Si vacancy with added H near the interface of pseudomorphic Si0.5Ge0.5 on Si(001), 3.4 Å from interface 1 on the Si side
functional: DFT-r2SCAN
remark: one site in one model; one charge is only metastable; the same calculation in HSE06 missed its lab check
energy of the +1/0 transition level relative to the valence-band edge of Si₀.₅Ge₀.₅: -0.34 eV
energy of the -1/-2 transition level relative to the valence-band edge of Si₀.₅Ge₀.₅: 0.48 eV

a regular Si-Si bond near the interface of SiO2 on Si0.5Ge0.5(001) strained to Si, 1.6 Å into the Si0.5Ge0.5 from interface 1
functional: DFT-r2SCAN
remark: one site in one model; one charge is only metastable; the same calculation in HSE06 missed its lab check
energy of the +1/0 transition level relative to the valence-band edge of Si₀.₅Ge₀.₅: -1.56 eV